- Ti-Cu-Zn compound TiCu4Zn (Pmmm): r²SCAN real part ε1 of the complex permittivity for 633 nm light -9.3, ε″(633 nm) 17
- Ba-Pt-Ag compound Ba4PtAg2 (C2/m): r²SCAN real part ε1 of the complex permittivity for 633 nm light -4.0, ε″(633 nm) 11
- ScPd6Zn (P4/mmm): r²SCAN real part ε1 of the complex permittivity for 633 nm light 7.7, ε″(633 nm) 23
- NaPd4P2 (Cmmm): r²SCAN real part ε1 of the complex permittivity for 633 nm light -5.7, ε″(633 nm) 16
- Mg-Ta-Pd compound Mg2TaPd8 (C2/m): r²SCAN real part ε1 of the complex permittivity for 633 nm light 0.93, ε″(633 nm) 28
- Y2Ru2Zn2C (yttrium ruthenium zinc carbide) (C2/m): r²SCAN real part ε1 of the complex permittivity for 633 nm light 3.8, ε″(633 nm) 20
- Ca3Sc2ZrAs6 (calcium scandium zirconium arsenide) (C2/m): r²SCAN real part ε1 of the complex permittivity for 633 nm light 3.3, ε″(633 nm) 10
- Sr-Pd-Cu compound SrPd8Cu4 (I4/mmm): r²SCAN real part ε1 of the complex permittivity for 633 nm light -3.2, ε″(633 nm) 19
- Zr-Bi compound Zr10Bi7 (P-31m): r²SCAN real part ε1 of the complex permittivity for 633 nm light -0.33, ε″(633 nm) 18
- Ti-Nb-Rh compound TiNb6Rh2 (C2/m): r²SCAN real part ε1 of the complex permittivity for 633 nm light -14, ε″(633 nm) 32
- Ag-Au-Zn compound AgAu2Zn2 (C2/m): r²SCAN real part ε1 of the complex permittivity for 633 nm light -16, ε″(633 nm) 10
- MgRu2Si2 (magnesium ruthenium silicide) (I4/mmm): r²SCAN real part ε1 of the complex permittivity for 633 nm light -2.7, ε″(633 nm) 23
- Ti2VAuN (titanium vanadium gold nitride) (P4/mmm): r²SCAN real part ε1 of the complex permittivity for 633 nm light 9.4, ε″(633 nm) 25
- La8P3NSe4 (R-3m): r2SCAN+rVV10 real part ε1 of the complex permittivity for 633 nm light 4.1, ε″(633 nm) 0.92
- Sr2Ag4Sb3As (P-4m2): r2SCAN+rVV10 real part ε1 of the complex permittivity for 633 nm light 9.2, ε″(633 nm) 6.2
- PtCu2Zn4 (I4/mmm): r²SCAN real part ε1 of the complex permittivity for 633 nm light -14, ε″(633 nm) 20
- LaRhAs (lanthanum rhodium arsenide) (P63/mmc): r²SCAN real part ε1 of the complex permittivity for 633 nm light -0.36, ε″(633 nm) 12
- Yb-Tl compound YbTl (Pm-3m): r²SCAN real part ε1 of the complex permittivity for 633 nm light -7.7, ε″(633 nm) 19
- Pd-Cu-Au compound PdCu4Au (F-43m): r²SCAN real part ε1 of the complex permittivity for 633 nm light -6.0, ε″(633 nm) 25
- Zr-Pt-Zn compound Zr2PtZn16 (R3m): r²SCAN real part ε1 of the complex permittivity for 633 nm light 0.87, ε″(633 nm) 21
- BaMgAuSn2 (I-4m2): r²SCAN real part ε1 of the complex permittivity for 633 nm light 4.8, ε″(633 nm) 14
- YScIn (I4mm): r²SCAN real part ε1 of the complex permittivity for 633 nm light 0.06, ε″(633 nm) 17
- Ag5Zn2 (C2/c): r²SCAN real part ε1 of the complex permittivity for 633 nm light -23, ε″(633 nm) 5.7
- Ni-Rh-Pt compound NiRhPt (Cmcm): r²SCAN real part ε1 of the complex permittivity for 633 nm light -19, ε″(633 nm) 26
- ScRuIrSi2 (I-4m2): r²SCAN real part ε1 of the complex permittivity for 633 nm light 8.0, ε″(633 nm) 15
- Sr-Mg-Rh compound SrMg3Rh (Pm-3m): r²SCAN real part ε1 of the complex permittivity for 633 nm light 3.8, ε″(633 nm) 12
- La2GeS (I41/amd): r2SCAN+rVV10 real part ε1 of the complex permittivity for 633 nm light 3.0, ε″(633 nm) 8.6
- LaSnSb2 (P4/nmm): r2SCAN+rVV10 real part ε1 of the complex permittivity for 633 nm light -4.8, ε″(633 nm) 17
- CaMgPt2Ga4 (Amm2): r²SCAN real part ε1 of the complex permittivity for 633 nm light -6.3, ε″(633 nm) 18
- thallium metal (P63/mmc): r²SCAN real part ε1 of the complex permittivity for 633 nm light -24, ε″(633 nm) 22
- Ni5AlP2 (nickel aluminum phosphide) (Immm): r²SCAN real part ε1 of the complex permittivity for 633 nm light -5.9, ε″(633 nm) 12
- Sc-Pt compound ScPt8 (I4/mmm): r²SCAN real part ε1 of the complex permittivity for 633 nm light -12, ε″(633 nm) 22